First-principles data

Task: estimate the DFT-LDA result for Ti6TeS in Pm (remark: doubtful: it includes the strain energy of another functional's geometry).
Answer: relative energy vs. the Amm2 ordering with 0% heteroatomic pairs -3.949 meV/atom